r²SCAN gives InP:Tl (F-43m, [Tl] = 1.2×10²¹ cm⁻³, 6.25% of the In sublattice) (ordered array of neutral impurities with -43m local symmetry, at the pure host's r2SCAN+rVV10 lattice parameters) (remark: not checked against measurements) an average bond length around Tl of 2.593 angstrom, a Tl offset from the regular lattice position of 0.00 angstrom and an average distance from the original host atom to its nearest neighbors before substitution of 2.549 angstrom.

r²SCAN predicts that 3C-SiC (F-43m) with Tl on 6.25% of the Si sites (3.0×10²¹ cm⁻³) (periodic array of neutral dopants, at the undoped r2SCAN lattice, site symmetry -43m) (remark: not checked against measurements) has an average bond length around Tl of 2.159 angstrom, a Tl offset from the regular lattice position of 0.00 angstrom and an average distance from the original host atom to its nearest neighbors before substitution of 1.887 angstrom.